DFT results

## VZnTlF6 (Imma, no. 74)
r2SCAN+U results
electron effective mass along a: 38 mₑ